Calculated properties

Ge2AsTe3 (1 1 0) in Immm, no. 71 by r²SCAN+rVV10 → E_surf 0.17 J/m2
Hf7AsO16 in P1 by r2SCAN → shear modulus G 99 GPa, Young's modulus E 253 GPa